Computed values

| crystal | case | functional | remark | density of states within about 0.4 eV of the Fermi energy [states/eV per atom] |
|---|---|---|---|---|
| C15 HfZn2 | Ta substituting for Hf, with 12.5% tantalum | r²SCAN | doubtful | 0.823 |